First-principles data

Formula, Symmetry, Functional, Volume [Å³/atom]
CuAgCl2, P-4m2, PBE+D4, 22.3